DFT results

We ran r2SCAN on KRb₂Ag₃O₆ in P2/m and found that its average distance from Rb to its 10 nearest neighbors is 2.946 Å and its average distance from K to its 10 nearest neighbors is 2.921 Å.